crystal	symmetry	functional	result
ZrPd14In	P4/mmm	r2SCAN meta-GGA	nearest neighbours (Pd–Pd) 2.78 Å; nearest neighbours (Zr–Pd) 2.78 Å; nearest neighbours (Pd–In) 2.80 Å
trigonal BaCd2Sb2	P-3m1, trigonal	r2SCAN+rVV10	nearest neighbours (Cd–Sb) 2.89 Å; nearest neighbours (Ba–Sb) 3.49 Å
trigonal MgHgZnF6	P-31c, trigonal	r2SCAN meta-GGA	nearest neighbours (Mg–F) 1.98 Å; nearest neighbours (Zn–F) 2.03 Å; nearest neighbours (Hg–F) 2.32 Å
triclinic La3IrAg	P-1, triclinic	r2SCAN meta-GGA	nearest neighbours (La–Ir) 2.80 Å; nearest neighbours (Ag–Ag) 2.95 Å
rhombohedral Sc2RhZn16	R3m, rhombohedral	r2SCAN meta-GGA	nearest neighbours (Zn–Zn) 2.49 Å; nearest neighbours (Rh–Zn) 2.60 Å; nearest neighbours (Sc–Rh) 2.86 Å; nearest neighbours (Sc–Zn) 2.99 Å
trigonal CdInIO6	P-31c, trigonal	r2SCAN meta-GGA	nearest neighbours (I–O) 1.89 Å; nearest neighbours (In–O) 2.16 Å; nearest neighbours (Cd–O) 2.33 Å
rhombohedral CaPu2F7	R-3m, rhombohedral	r2SCAN+U	nearest neighbours (Ca–F) 2.28 Å; nearest neighbours (Pu–F) 2.29 Å
tetragonal Y2AgAu3Ga4	P-4m2, tetragonal	r2SCAN meta-GGA	nearest neighbours (Au–Ga) 2.46 Å; nearest neighbours (Ag–Ga) 2.59 Å; nearest neighbours (Y–Ga) 3.24 Å
monoclinic La2NiCu	P21/m, monoclinic	r2SCAN meta-GGA	nearest neighbours (Ni–Cu) 2.65 Å; nearest neighbours (La–Ni) 2.85 Å
hexagonal Mg14ZnAl	P-6m2, hexagonal	r2SCAN meta-GGA	nearest neighbours (Mg–Zn) 3.07 Å; nearest neighbours (Mg–Mg) 3.08 Å; nearest neighbours (Mg–Al) 3.10 Å
monoclinic Cr2Os3Ir3	Pm, monoclinic	r2SCAN meta-GGA	nearest neighbours (Cr–Ir) 2.62 Å; nearest neighbours (Cr–Os) 2.62 Å; nearest neighbours (Os–Os) 2.63 Å
tetragonal RuAuZn2	P4/mmm, tetragonal	r2SCAN meta-GGA	nearest neighbours (Ru–Zn) 2.59 Å; nearest neighbours (Au–Zn) 2.73 Å
monoclinic Y6SiTe5	C2/m, monoclinic	r2SCAN+rVV10	nearest neighbours (Y–Si) 2.79 Å; nearest neighbours (Y–Te) 3.06 Å
monoclinic Ba7Sr5	C2/m, monoclinic	r2SCAN meta-GGA	nearest neighbours (Ba–Ba) 4.25 Å; nearest neighbours (Ba–Sr) 4.25 Å; nearest neighbours (Sr–Sr) 4.25 Å
ScRu2Ga2	P4/mbm	r2SCAN meta-GGA	nearest neighbours (Ru–Ga) 2.53 Å; nearest neighbours (Sc–Ga) 2.78 Å
C6H8MnO4S2	P21212	r2SCAN+rVV10	nearest neighbours (H–C) 1.09 Å; nearest neighbours (C–O) 1.25 Å; nearest neighbours (C–S) 1.80 Å; nearest neighbours (Mn–O) 2.10 Å